[r2SCAN+rVV10] Br-adsorbed NiAl(110) (θ = 4.3 Br/nm², initially adsorbate-free surface), 0.92 nm² cell (remark: from a provisional projection): mean Br-Ni ICOHP (added Br bonded to 1 Al and 2 Ni) = -0.89 eV, mean Br-Ni bond order ICOBI (added Br bonded to 1 Al and 2 Ni) = 0.16, mean Br-Al ICOHP (added Br bonded to 1 Al and 2 Ni) = -3.96 eV, mean Br-Al bond order ICOBI (added Br bonded to 1 Al and 2 Ni) = 0.53